Calculated properties

crystal  symmetry  system  theory  calculated widest gap near the Fermi level [eV]  calculated gap between filled and empty levels [eV]  net spin moment of the cell [μB]  largest spin moment on one atom [μB]
SeS₂  P1, triclinic  Bi_Se (site 1 of 2), substituted fraction x = 1/12  HSE06+D3(BJ)  1.373  1.373  1  0.374